DFT results

compound & space group & system & theory & electronic density of states near the Fermi level (within about 0.2 eV) [states/eV per atom] \\
\hline
VTi$_{3}$Si$_{4}$ & Pm, #6 & using the HfTi$_{3}$Si$_{4}$ cell parameters & WC & 0.593 \\